First-principles data

Compound	System	Method	Remark	Result
reaction Ru(cod)* + O* → Ru* + cyclo[CH(O)CH2CH2CHCHCH2CH2CH]* on Ru(0001)	cod: 1,5-cyclooctadiene	optB88-vdW//rev-vdW-DF2	this method puts whole depositions too far uphill	reaction energy with each species adsorbed separately 1.04 eV
β-Si$_3$N$_4$ (0001) surface with NH$_2$ and NH densities of 6.0 and 6.0 nm⁻², respectively	reaction N-H* + HfCl4 → N-HfCl3* + HCl (first ligand exchange), 1.50 nm² supercell	rev-vdW-DF2//r2SCAN+rVV10	not checked against measurements	net reaction energy including product desorption, from separated reactants to separated products -0.03 eV; reaction energy for the lowest-energy site found, between separated reactants and separated products -0.51 eV; reaction energy excluding product desorption (separated reactants to adsorbed products) -0.43 eV; energy needed to release the adsorbed product into the gas phase 0.39 eV